We ran r²SCAN+rVV10 on the reaction HfCl4 → HfCl3* + Cl* (dissociative adsorption) on TiN(100) clean surface (periodic surface cell, 1.16 nm²) (remark: its electronic state is in doubt) and found that its q_Bader of the reacting Ti atom at the TS is 1.76 e, its q_Bader of the reacting N atom at the TS is -1.92 e, its q_Bader of the reacting Hf atom at the TS is 2.11 e and its q_Bader of the reacting Cl atom at the TS is -0.73 e.